* NiZn$_{10}$Si$_9$P$_{20}$ in I-4: r²SCAN rigidity modulus 48 GPa, Young's modulus of elasticity 124 GPa
* GeNb$_7$S$_{16}$ in P-1: r2SCAN+rVV10 rigidity modulus 27 GPa, Young's modulus of elasticity 67 GPa
* Cu$_3$Tl$_2$Sn in P6/mmm: r²SCAN rigidity modulus 16 GPa, Young's modulus of elasticity 44 GPa
* IrPd8Au3Sn12 in P2/m: r²SCAN rigidity modulus 32 GPa, Young's modulus of elasticity 87 GPa
* CuTcO$_4$ in P-1: r²SCAN rigidity modulus 41 GPa, Young's modulus of elasticity 111 GPa
* Pb$_4$Pt$_3$Sn$_5$O$_{24}$ in P2: r2SCAN+rVV10 rigidity modulus 66 GPa, Young's modulus of elasticity 177 GPa
* W35C37 in P-6m2: r²SCAN rigidity modulus 253 GPa, Young's modulus of elasticity 626 GPa
* Ac$_2$NiO$_4$ in I4/mmm: r2SCAN+U rigidity modulus 75 GPa, Young's modulus of elasticity 193 GPa
* Li$_4$CdZnIn$_4$Se$_4$S$_6$ in P2$_1$/m: r2SCAN+rVV10 rigidity modulus 16 GPa, Young's modulus of elasticity 42 GPa
* Tl$_9$GaTi$_3$O$_{12}$ in Pm: r²SCAN rigidity modulus 13 GPa, Young's modulus of elasticity 32 GPa
* AgTiO$_2$F in Ima2: r²SCAN rigidity modulus 51 GPa, Young's modulus of elasticity 137 GPa
* Na$_3$Ge$_5$TaO$_{14}$ in P321: r²SCAN rigidity modulus 38 GPa, Young's modulus of elasticity 95 GPa
* Na$_5$O$_2$(OH) in Cmc2$_1$: r2SCAN+rVV10 rigidity modulus 19 GPa, Young's modulus of elasticity 50 GPa
* B1 Er1 Ir3 in Pm-3m, No. 221: r²SCAN rigidity modulus 120 GPa, Young's modulus of elasticity 310 GPa
* NaLi$_2$Al$_3$Sb$_2$Te$_2$Br$_2$ in Pmc2$_1$: r2SCAN+rVV10 rigidity modulus 10 GPa, Young's modulus of elasticity 27 GPa
* Fe3Co4Zn in I41/amd: r²SCAN rigidity modulus 108 GPa, Young's modulus of elasticity 272 GPa
* Rh$_2$Ti$_3$Cl$_{18}$ in I4$_1$22: r2SCAN+U rigidity modulus 9 GPa, Young's modulus of elasticity 23 GPa
* Zr$_4$GeN$_2$ in Cmcm: r²SCAN rigidity modulus 96 GPa, Young's modulus of elasticity 245 GPa
* ScGa$_3$O$_6$ in Pna2$_1$: r²SCAN rigidity modulus 55 GPa, Young's modulus of elasticity 147 GPa
* RbLiCa$_2$I$_6$ in P-1: r2SCAN+rVV10 rigidity modulus 5 GPa, Young's modulus of elasticity 13 GPa
* Ni9Be2Ge2As2 in Fmm2: r²SCAN rigidity modulus 49 GPa, Young's modulus of elasticity 133 GPa
* MgAlSbSe in Pca2$_1$: r2SCAN+rVV10 rigidity modulus 22 GPa, Young's modulus of elasticity 59 GPa
* Li$_{11}$Ga$_4$C$_{24}$ in P-3m1: r2SCAN+rVV10 rigidity modulus 77 GPa, Young's modulus of elasticity 187 GPa
* Ag$_3$Sc$_2$V$_3$O$_{12}$ in Ia-3d: r²SCAN rigidity modulus 30 GPa, Young's modulus of elasticity 81 GPa
* La$_3$Zn$_3$As$_3$N$_2$ in P2$_1$/m: r2SCAN+rVV10 rigidity modulus 31 GPa, Young's modulus of elasticity 81 GPa
* Ir2FeAl in Fm-3m: r²SCAN rigidity modulus 98 GPa, Young's modulus of elasticity 261 GPa
* LaPtIn in P-62m: r²SCAN rigidity modulus 31 GPa, Young's modulus of elasticity 85 GPa
* Pd$_6$Ge$_2$Bi in Pnma: r2SCAN+rVV10 rigidity modulus 31 GPa, Young's modulus of elasticity 85 GPa
* Mo$_3$Sb$_2$O$_{14}$ in P-1: r²SCAN rigidity modulus 57 GPa, Young's modulus of elasticity 126 GPa
* Ni3Th9O16 in P-3m1: r²SCAN rigidity modulus 75 GPa, Young's modulus of elasticity 198 GPa
* FePtB in Cmcm: r²SCAN rigidity modulus 76 GPa, Young's modulus of elasticity 205 GPa
* Ag$_2$Ir$_3$Te$_9$ in Cmcm: r²SCAN rigidity modulus 17 GPa, Young's modulus of elasticity 48 GPa